Computed values

We ran HISS on the (100) surface of YInV2O8 (space group I-4m2) (7.0 Å film) and found that its calculated minimum direct band gap is 5.082 eV.
When tetragonal Bi2GaBa7O2 (space group I4/mmm) is calculated with r2SCAN, the mean atomic volume is 35.2 Å3/atom.
We ran r2SCAN on an orthorhombic RuB(010) slab (space group Immm) (12.3 Å thick) and found that its E_surf is 3.21 J/m2.
When an orthorhombic Cd2MgS3(100) slab (space group Cmc21) (6.1 Å thick) is calculated with PBEsol, the ionization energy is 6.31 eV.
We ran r2SCAN on a tetragonal AuRu2Ti3(101) slab (space group P4/mmm) (11.6 Å thick) and found that its E_vac − EF is 3.72 eV.
When a post-perovskite CoNaF3(110) slab (8.5 Å thick) is calculated with PBEsol (remark: doubtful: the cell isn't fully relaxed), the magnetic moment per atom is 0.60 Bohr magnetons per atom.
We ran PET-MAD-S 1.6 (machine-learned potential) on tetragonal CuPt2Hf (space group I4/mmm) and found that its ΔHf is -0.93 eV/atom.
We ran PBEsol on a tetragonal CaSrBa2(110) slab (space group P4mm) (16.9 Å thick) and found that its E_vac − EF is 2.57 eV.
We ran r2SCAN on a neutral Sn-on-Si antisite in SnGe2Si3N8 (space group R-3m) (28-atom cell, from the pure elements) and found that its E_f is 4.32 eV.
When K2AgAuSeS (space group Cm) is calculated with r2SCAN+SOC, the ΔHf is -0.78 eV/atom.
We ran MACE-MPA-0+D3(BJ) (machine-learned potential) on triclinic GaAgP2Se5S (space group P1) and found that its isotropic shear modulus μ (Hill approximation) is 16.30 GPa, its modulus of elasticity (Hill average) is 42.29 GPa, its highest zone-center phonon frequency of the computed cell is 503.3 cm-1, its formation energy referenced to the C2 phases of AgGaP2S6 and AgGaP2Se6 is 1.986 meV per atom and its Poisson's ratio from the Hill-averaged bulk and shear moduli is 0.298.
We ran PBEsol+DMFT on tetragonal Ni14MnAs (space group P4/mmm) and found that its largest local d moment surviving at long times in the paramagnet is 3.572 Bohr magnetons and its max. instantaneous d moment is 3.729 Bohr magnetons.
When monoclinic CrMnF5 (space group C2/c) is calculated with PBEsol, the largest single-site spin moment (m_max) is 4.199 Bohr magnetons.
We ran MACE-MPA-0 (machine-learned potential) on Si substituting for Ge (9-fold site) in ScNi6Ge4 (space group P-6m2) (1 in 12) and found that its ΔE_sub is -0.87 eV.
We ran r2SCAN on the (100) surface of Au3InSb2 (space group I4/mmm) (5.9 Å film) (remark: doubtful) and found that its density of states within about 0.2 eV of the Fermi energy is 0.501 states/eV per atom.
We ran PBEsol on a triclinic Au3GeSb(010) slab (space group P-1) (6.2 Å thick) and found that its E_vac − EF is 4.61 eV.
When an orthorhombic Ir5WTi6(010) slab (space group Cmmm) (12.9 Å thick) is calculated with r2SCAN, the E_vac − EF is 4.54 eV.
When the Se_Sn^{×} defect (next to 5 S and 1 Se) in a sheet of Sn3S4Se2 (calculated in a cell of 27 atoms) is calculated with LDA, the ionization energy is 6.39 eV.
When a monoclinic PdPtTe2Se2(010) slab (space group P21/c) (16.3 Å thick) is calculated with rVV10 (remark: doubtful: it includes the strain energy of another functional's geometry), the E_surf is 0.51 J/m2.
We ran WC on a trigonal TaTi2C2N(10-10) slab (space group P-3m1) (5.3 Å thick) (remark: doubtful: it includes the strain energy of another functional's geometry) and found that its E_surf is 3.85 J/m2.
When a monoclinic Na2CN2(100) slab (space group C2/m) (11.8 Å thick) is calculated with r2SCAN+D3(BJ), the ionization energy is 4.27 eV.
We ran HSE06 on orthorhombic CoIrZr2 (space group Cmcm) and found that its mean atomic volume is 17.3 Å3/atom.
We ran PBEsol on orthorhombic CuCo3Nb2 (space group Ama2) and found that its mean atomic volume is 12.5 Å3/atom.
We ran HSE06 on NiC2N2SeS (space group Cm) (remark: doubtful: it includes the strain energy of another functional's geometry) and found that its formation energy referenced to the C2/m phases of NiC2N2S2 and NiC2N2Se2 is 2.702 meV per atom.